DFT-PBE predicts that MgLi₇Si₂ [P2₁/m] has a formation enthalpy of -0.21 eV atom⁻¹. PBE against the same mixture gives Os₃TaSiB [P6̄2m] (compare: mixture) an energy above the competing phase assemblage with the Perdew-Burke-Ernzerhof functional of 48 meV atom⁻¹. PBEsol+DMFT at 600 K with a fixed double counting gives Co₅Hf [F4̄3m] (double counting: fixed, kelvin: 600) a proportion of states on the magnetic ions at the poorer edge of the DMFT band gap, defined as 0 if the gap is absent or set by a broad band of 0.0 %. DFT-HSE06 gives As₂TeSe₂ [Cmc2₁] a calculated energy band gap of 1.72 eV. As measured, As2TeSe2 (amorphous) has an optical gap of 1.0 eV (298 K, photon energy where absorption coefficient is about 8 cm-1, optical transmission). r2SCAN+rVV10 gives Al₂Rh₄MnTi [P4/mmm] a net magnetic moment μ of 0.60 Bohr magnetons per atom. DFT-r2SCAN gives Ca₂LaO₆As [Cmc2₁] a V/N of 14.7 Å³ per atom. DFT-r2SCAN gives Cr₂SiB₂ [Pmmn] (no spin) a mass density of 5.73 g/cm³, a crystal binding energy relative to isolated atoms of 5.08 eV atom⁻¹ and a Fermi-level density of states of 0.542 per eV per atom. r2SCAN+rVV10 predicts that Y₄P₃ [R3̄m] has a B of 70 GPa, a shear modulus μ of 43 GPa and a Young's modulus of elasticity of 107 GPa.